Computed values

La2Co2O3S2 (I4/mmm) | DFT-HSE06 (remark: not the ground state) | ΔE_f: -2.34 eV per atom
NaYBi2O6 (R3) | SevenNet-0 (machine-learned potential) | ΔE_f: -1.78 eV per atom
trigonal Ge₆SSeTe₄ (P3m1, trigonal) | rVV10 | ΔE_f: -0.18 eV per atom
tetragonal MgAl₂Se₄ (I-42m, tetragonal) | rev-vdW-DF2 | ΔE_f: -1.00 eV per atom
hexagonal MgTi₂B₆ (P6/mmm, hexagonal) | DFT-PBEsol | ΔE_f: -0.75 eV per atom
rhombohedral B₅PAs₃Sb (R3m, rhombohedral) | vdW-DF3-opt2 | ΔE_f: 0.06 eV per atom
tetragonal RbNaLi₂Se₂ (P4mm, tetragonal) | DFT-PBEsol | ΔE_f: -1.15 eV per atom
trigonal CsRbLiAlH₆ (P3m1, trigonal) | PET-MAD-S 1.6 (machine-learned potential) | ΔE_f: -0.34 eV per atom
SrCu2Ga (C2/m) | DFT-r2SCAN | ΔE_f: -0.28 eV per atom
monoclinic Hf₂TeSe₃ (Cm, monoclinic) | MS2 (remark: doubtful: it includes the strain energy of another functional's geometry) | ΔE_f: -1.23 eV per atom
orthorhombic Hf₂InB₂ (Cmmm, orthorhombic) | DFT-PBEsol | ΔE_f: -0.66 eV per atom
tetragonal Mg₂CdZn₂S₅ (I-4m2, tetragonal) | MACE-MPA-0 (machine-learned potential) | ΔE_f: -1.01 eV per atom